single Ni adatom on suspended graphene with a tetravacancy made by removing one C atom and its three neighbours, each of its 6 edge atoms terminated by one H by rev-vdW-DF2 on r2SCAN+rVV10 geometries (remark: the same calculation in r2SCAN+rVV10 missed its lab check) => binding energy (at its deepest site, against the free atom, positive if bound) 2.68 eV, energy relative to the free atom (at the transition state for passing through) -2.14 eV, energy relative to an adatom on the pristine sheet (at its deepest site) -1.17 eV, energy relative to an adatom on the pristine sheet (at the transition state for passing through) -0.63 eV
one Cu atom on free-standing graphene with a single C vacancy, at 2% biaxial tension by r2SCAN+rVV10 (remark: this method missed its lab check) => binding energy (at its deepest site, against the free atom, positive if bound) 4.59 eV, energy relative to the free atom (at the transition state for passing through) -3.48 eV, energy relative to bulk Cu (at its deepest site) -0.45 eV, energy relative to bulk Cu (at the transition state for passing through) 0.66 eV, energy relative to an adatom on the pristine sheet (at its deepest site) -3.90 eV, energy relative to an adatom on the pristine sheet (at the transition state for passing through) -2.79 eV
cubic Cu (Fm-3m, no. 225), Al-Cl pair (Al on Cu's site and Cl on Cu's site), d = 5.10 Å vs 5.05 Å on the ideal lattice, 1 host neighbor in common, 108-site cell by PBEsol on rescaled r2SCAN geometries (remark: the same calculation in r2SCAN missed its lab check on indium's pairs in Cu and Ag) => binding energy (positive if they attract) 0.013 eV
single Cr adatom on suspended graphene with a tetravacancy made by removing one C atom and its three neighbours, each of its 6 edge atoms terminated by one H by rev-vdW-DF2 on r2SCAN+rVV10 geometries (remark: the same calculation in r2SCAN+rVV10 missed its lab check) => binding energy (at its deepest site, against the free atom, positive if bound) 1.57 eV, energy relative to an adatom on the pristine sheet (at its deepest site) -1.16 eV
cubic Al (Fm-3m, no. 225), H-H pair (interstitial H), separated by 2.79 Å, 1 host atom adjacent to both, 4 Al around each H, 108-site supercell by RPBE on rescaled r2SCAN geometries (remark: not checked against measurements; takes r2SCAN's k-mesh correction, which is too large for this functional) => binding energy (positive if they attract) -0.030 eV
one Mg atom on free-standing monolayer 1T-ZrS2 with two S vacancies, one in each face and as close as they can be by HSE06+rVV10 on r2SCAN+rVV10 geometries (remark: the same calculation in r2SCAN+rVV10 missed its lab check; the empty opening is metastable) => binding energy (at its deepest site, against the free atom, positive if bound) 1.62 eV, energy relative to the free atom (at the transition state for passing through) -0.25 eV, energy relative to an adatom on the pristine sheet (at its deepest site) 0.03 eV, energy relative to an adatom on the pristine sheet (at the transition state for passing through) 1.40 eV
single Hf atom on suspended monolayer h-BN with a six-atom nanopore (one ring missing) by HSE06+rVV10 on r2SCAN+rVV10 geometries (remark: the same calculation in r2SCAN+rVV10 missed its lab check) => binding energy (at its deepest site, against the free atom, positive if bound) 8.34 eV, energy relative to an adatom on the pristine sheet (at its deepest site) -7.56 eV
one Re atom on a free-standing 1H-WS2 monolayer with a top-bottom S vacancy pair at the closest possible separation by rev-vdW-DF2 on r2SCAN+rVV10 geometries (remark: the same calculation in r2SCAN+rVV10 missed its lab check; a second code binds it more weakly) => binding energy (at its deepest site, against the free atom, positive if bound) 4.23 eV, energy relative to the free atom (at the transition state for passing through) -1.58 eV
one Ga atom on defect-free freestanding single-layer 1H-MoTe2 by r2SCAN+rVV10 (remark: this method missed its lab check) => binding energy (at its deepest site, against the free atom, positive if bound) 1.39 eV, energy relative to the free atom (at the transition state for passing through) 0.70 eV, energy relative to bulk Ga (at its deepest site) 1.65 eV, energy relative to bulk Ga (at the transition state for passing through) 3.73 eV
K adatom on a free-standing 1T-HfS2 monolayer containing a single top-layer S vacancy by RPBE on r2SCAN+rVV10 geometries (remark: the same calculation in r2SCAN+rVV10 missed its lab check; a site away from the opening is lower) => binding energy (at its deepest site, against the free atom, positive if bound) 2.06 eV, energy relative to an adatom on the pristine sheet (at its deepest site) 0.27 eV
one Pd atom on free-standing graphene with a divacancy by rev-vdW-DF2 on r2SCAN+rVV10 geometries (remark: the same calculation in r2SCAN+rVV10 missed its lab check) => binding energy (at its deepest site, against the free atom, positive if bound) 4.25 eV, energy relative to the free atom (at the transition state for passing through) -4.11 eV, energy relative to an adatom on the pristine sheet (at its deepest site) -2.95 eV, energy relative to an adatom on the pristine sheet (at the transition state for passing through) -2.81 eV
lone iron atom on a free-standing one-layer 1T-TiS2 membrane with two S vacancies, one in each face and as near each other as possible by rev-vdW-DF2 on r2SCAN+rVV10 geometries (remark: the same calculation in r2SCAN+rVV10 missed its lab check; includes a lasting relaxation of the sheet; the empty opening is metastable) => binding energy (at its deepest site, against the free atom, positive if bound) 4.43 eV, energy relative to the free atom (at the transition state for passing through) -2.78 eV, energy relative to an adatom on the pristine sheet (at its deepest site) 0.02 eV, energy relative to an adatom on the pristine sheet (at the transition state for passing through) 1.67 eV
single Rh atom on freestanding 1H-MoS2 monolayer with two adjacent S column vacancies (four S atoms missing) by r2SCAN+rVV10 (remark: this method missed its lab check) => binding energy (at its deepest site, against the free atom, positive if bound) 4.88 eV, energy relative to the free atom (at the transition state for passing through) -3.37 eV, energy relative to bulk Rh (at its deepest site) 0.91 eV, energy relative to bulk Rh (at the transition state for passing through) 2.41 eV, energy relative to an adatom on the pristine sheet (at its deepest site) -1.89 eV, energy relative to an adatom on the pristine sheet (at the transition state for passing through) -0.39 eV
Pt adatom on free-standing graphene with a F-passivated six-atom pore (one ring missing), one F on each of the 6 rim atoms by rev-vdW-DF2 on r2SCAN+rVV10 geometries (remark: the same calculation in r2SCAN+rVV10 missed its lab check; a lower state that displaces an atom of the sheet isn't counted) => binding energy (at its deepest site, against the free atom, positive if bound) 2.30 eV, energy relative to an adatom on the pristine sheet (at its deepest site) -0.45 eV
one Co adatom on a free-standing one-layer h-BN sheet with a single B vacancy whose 3 rim atoms are O in place of the host atoms by rev-vdW-DF2 on r2SCAN+rVV10 geometries (remark: the same calculation in r2SCAN+rVV10 missed its lab check) => binding energy (at its deepest site, against the free atom, positive if bound) 0.66 eV, energy relative to the free atom (at the transition state for passing through) 0.63 eV, energy relative to an adatom on the pristine sheet (at its deepest site) -0.11 eV, energy relative to an adatom on the pristine sheet (at the transition state for passing through) 1.19 eV
single Zr adatom on a free-standing h-BN monolayer containing a divacancy by r2SCAN+rVV10 (remark: this method missed its lab check) => binding energy (at its deepest site, against the free atom, positive if bound) 9.26 eV, energy relative to bulk Zr (at its deepest site) -3.31 eV, energy relative to an adatom on the pristine sheet (at its deepest site) -8.25 eV
lone rhodium atom on a free-standing one-layer 1T-HfS2 membrane with two S vacancies, one in each face and as near each other as possible by RPBE on r2SCAN+rVV10 geometries (remark: the same calculation in r2SCAN+rVV10 missed its lab check) => binding energy (at its deepest site, against the free atom, positive if bound) 5.82 eV, energy relative to the free atom (at the transition state for passing through) -4.19 eV, energy relative to an adatom on the pristine sheet (at its deepest site) -2.20 eV, energy relative to an adatom on the pristine sheet (at the transition state for passing through) -0.58 eV
lone zinc atom on a free-standing one-layer 1T-PtS2 membrane with two S vacancies, one in each face and as near each other as possible by r2SCAN+rVV10 (remark: this method missed its lab check; the empty opening is metastable) => binding energy (at its deepest site, against the free atom, positive if bound) 2.07 eV, energy relative to the free atom (at the transition state for passing through) -1.04 eV, energy relative to bulk Zn (at its deepest site) -0.38 eV, energy relative to bulk Zn (at the transition state for passing through) 0.64 eV, energy relative to an adatom on the pristine sheet (at its deepest site) -0.96 eV, energy relative to an adatom on the pristine sheet (at the transition state for passing through) 0.07 eV
lone potassium atom on a free-standing one-layer 1T-HfSe2 membrane with two Se vacancies, one in each face and as near each other as possible by RPBE on r2SCAN+rVV10 geometries (remark: the same calculation in r2SCAN+rVV10 missed its lab check; the empty opening is metastable) => binding energy (at its deepest site, against the free atom, positive if bound) 1.94 eV, energy relative to the free atom (at the transition state for passing through) 0.43 eV, energy relative to an adatom on the pristine sheet (at its deepest site) 0.24 eV, energy relative to an adatom on the pristine sheet (at the transition state for passing through) 2.62 eV
single sodium atom on free-standing monolayer 1H-MoS2 with O in place of both S atoms of one column by r2SCAN+rVV10 (remark: this method missed its lab check) => binding energy (at its deepest site, against the free atom, positive if bound) 1.93 eV, energy relative to the free atom (at the transition state for passing through) 5.29 eV, energy relative to bulk Na (at its deepest site) -0.79 eV, energy relative to bulk Na (at the transition state for passing through) 6.43 eV, energy relative to an adatom on the pristine sheet (at its deepest site) -0.43 eV, energy relative to an adatom on the pristine sheet (at the transition state for passing through) 6.79 eV
one Cs atom on free-standing monolayer 1H-MoSe2 with one Se vacancy in the upper face by HSE06+rVV10 on r2SCAN+rVV10 geometries (remark: the same calculation in r2SCAN+rVV10 missed its lab check) => binding energy (at its deepest site, against the free atom, positive if bound) 3.17 eV, energy relative to the free atom (at the transition state for passing through) 5.83 eV, energy relative to an adatom on the pristine sheet (at its deepest site) -1.35 eV, energy relative to an adatom on the pristine sheet (at the transition state for passing through) 7.64 eV
one gold atom on free-standing graphene with a single carbon vacancy whose 3 rim atoms are replaced by nitrogen by rev-vdW-DF2 on r2SCAN+rVV10 geometries (remark: the same calculation in r2SCAN+rVV10 missed its lab check) => binding energy (at its deepest site, against the free atom, positive if bound) 1.46 eV, energy relative to the free atom (at the transition state for passing through) 1.94 eV, energy relative to an adatom on the pristine sheet (at its deepest site) -1.09 eV, energy relative to an adatom on the pristine sheet (at the transition state for passing through) 2.31 eV
one Ni atom on a free-standing 1H-MoSe2 sheet with a MoSe3 vacancy complex cut from the top side, three Se neighbours of the missing Mo being absent by r2SCAN+rVV10 (remark: this method missed its lab check) => binding energy (at its deepest site, against the free atom, positive if bound) 5.09 eV, energy relative to bulk Ni (at its deepest site) -0.24 eV, energy relative to an adatom on the pristine sheet (at its deepest site) -2.25 eV
one Ag atom on a substrate-free GaS single layer with an isolated S vacancy in the uppermost S plane by rev-vdW-DF2 on r2SCAN+rVV10 geometries (remark: the same calculation in r2SCAN+rVV10 missed its lab check) => binding energy (at its deepest site, against the free atom, positive if bound) 1.63 eV, energy relative to the free atom (at the transition state for passing through) 0.38 eV, energy relative to an adatom on the pristine sheet (at its deepest site) -1.16 eV, energy relative to an adatom on the pristine sheet (at the transition state for passing through) 0.86 eV